DFT results

Compound	Space group	Theory	Remark	ΔH$_{mix}$ relative to Zn$_4$SeTe$_2$S (Cm) and Hg$_4$SeTe$_2$S (Cm) [meV atom⁻¹]
Zn2Hg2SeTe2S	P1	LDA	doubtful: it includes the strain energy of another functional's geometry	6.320